DFT results

An O atom (neighbours Ga at 1.83 Å (which has 4 O), Ga at 1.86 Å (5 O), Zn at 1.95 Å (3 O)) in low-density a-InGaZnO4 model with ρ = 5.24 g·cm⁻³ (defect-free, melt-quenched sample 3, broadened by 1 eV, energy scale aligned to the experimental peak of ZnO) was studied in r2SCAN with a full core hole (remark: such values missed their lab check; a learned potential made the glass), where its onset of the O K-edge absorption (where the cross-section reaches 0.25 Mb) equals 532.46 eV, its centroid of the O K-edge absorption (over 528 to 548 eV) equals 538.89 eV and its peak energy of the O K-edge absorption (the only peak) equals 536.8 eV.